Calculated properties

the reaction Zn(C2H5)2* → Zn(C2H5)* + C2H5* on Ru(0001) precovered with 3.1 Me-amd per nm², 1.59 nm² cell, Me-amd: N,N'-dimethylacetamidinate by rev-vdW-DF2 (remark: this method missed its lab check on clean surfaces' barriers; the clean surface's cell may differ in width; the clean surface's value is doubtful) => TS energy shift, covered minus clean surface, gas-referenced 0.56 eV
gallium phosphide (GaP), complex of a phosphorus vacancy and magnesium incorporated on the gallium sublattice (VP–MgGa), charge -3, spin 1/2, about Cs symmetry, nucleus: Ga with 4 P at 2.35 to 2.38 Å, 4.17 Å from the atom with the most spin, mean of 2 alike by PBEsol on HSE06 geometries (remark: the isotropic part lacks core polarization) => ⁶⁹Ga isotropic hyperfine coupling 129 MHz, ⁶⁹Ga anisotropic hyperfine parameter b (A∥ = a + 2b) 5.83 MHz
α-cristobalite SiO2(101) surface with 4.9 single silanol groups per nm², intact adsorbed Ga(iPr)3, surface concentration Γ = 0.61 nm⁻² by r²SCAN on r²SCAN+rVV10 geometries => vacuum-level shift upon adsorption (vs. the adsorbate-free surface) 0.13 eV
N2O* → N2* + O* on EtCp-precovered Ir(111) (1.9 EtCp/nm²), A = 1.61 nm² by optB88-vdW//rev-vdW-DF2 (remark: the same calculation in rev-vdW-DF2 missed its lab check on clean surfaces' barriers; no saddle was found on the path) => energy of the highest point on the proposed path relative to the adsorbed reactant 0.00 eV, height of the proposed path's energy maximum above the individually adsorbed products 1.99 eV, maximum energy along the proposed reaction path, relative to the gas-phase reactant -0.90 eV
Al(CH3CH(CH2)CH3)3 adsorbed on Al-terminated θ-CuAl2(001) precovered with 1.6 dmap per nm², 1.83 nm² cell, dmap: 1-dimethylamino-2-propoxide by optB88-vdW//rev-vdW-DF2 (remark: the same calculation in rev-vdW-DF2 missed its lab check on clean surfaces; the layer rearranges into a higher form than its reference, and a lower one may exist; an adsorbed state may be short-lived; it may split as it lands) => ΔE_ads (negative for stable adsorption) -1.49 eV, ΔE_ads relative to the clean surface (positive = weaker adsorption) -0.03 eV
unsupported 4-cation-layer (001) slab cleaved from ferroelectric o-HfO2 (Pca21), P_s along c, 1×2 surface mesh, O²⁻ added to and removed from the positive and negative faces respectively, 1 each per 52 Å² cell by one-shot HSE06 on r²SCAN+rVV10 orbitals and geometries (remark: not checked against measurements; it may have no barrier to the lower form; only metastable; the k-mesh can miss a band edge) => χ (bulk CBM, P⁺ surface) 1.77 eV, electron affinity χ of the negatively poled surface, referenced to the bulk conduction band minimum 2.66 eV
the reaction CNH* → NH* + C* on Al-terminated NiAl(100) by RPBE//rev-vdW-DF2 (remark: not checked against measurements) => energy of reaction with all species adsorbed separately -0.81 eV
tungsten substituting for copper at the coincidence interface between Al-terminated θ-CuAl2(001) and Ta-terminated WC-type TaN(0001), solute occupying the most open Cu site, one per 1.08 nm², surface cells matched 3:15, rotated by 15°, TaN strained 0.1% and -3.7% by r2SCAN (remark: not checked against measurements; an idealized interface, with no sites tried inside the TaN) => segregation energy relative to a substitutional site in bulk CuAl2 (negative = favorable segregation) -0.97 eV
gaseous MoO2Cl(OMe), name: chloro(methoxo)dioxomolybdenum by binary-encounter-Bethe (BEB) theory on G0W0 levels//ωB97X-D3(BJ) (remark: not checked against measurements) => σ_ion (total, electron impact, 100 eV) 14.8 Å², σ_ion (total, electron impact, 200 eV) 12.4 Å², σ_ion (total, electron impact, 500 eV) 7.56 Å², σ_ion (total, electron impact, 1000 eV) 4.65 Å²
gas-phase reaction SiHCl3 + CH3C(O)OH → SiHCl2OC(CH3)(O) + HCl by PW6B95-D3(BJ)//ωB97X-D3(BJ) => Δ_rH(298 K) 1.1 kJ/mol
the gas-phase dissociative electron attachment e⁻ + YCl2(NEtMe) → YCl2⁻ + NEtMe by CCSD(T)//ωB97X-D3(BJ) (remark: not checked against measurements) => thermochemical threshold E_th(0 K) 2.25 eV
amorphous gallium zinc oxide with an atomic Ga:Zn ratio of 1:2, Zn atom (neighbours O at 1.92, 1.95 and 2.04 Å; nearest metal Zn at 2.66 Å; 1.81 Å from the defect) with the most spin in its sphere at an O vacancy holding one H (charge 0; as H on metal; the missing O was bonded to 4 Zn; nearest metals Zn at 1.5 Å, Zn at 1.6 Å, Zn at 1.8 Å, Zn at 2.4 Å and Zn at 3.5 Å) by HSE06 on r²SCAN geometries (remark: not checked against measurements; a learned potential made the glass; the isotropic part lacks core polarization; this form is never the stable one in HSE06) => isotropic ⁶⁷Zn hyperfine coupling constant 380 MHz, smallest-magnitude principal value of the ⁶⁷Zn hyperfine tensor 366 MHz, principal ⁶⁷Zn HFCC (middle in magnitude) 369 MHz, ⁶⁷Zn hyperfine tensor eigenvalue of greatest magnitude 405 MHz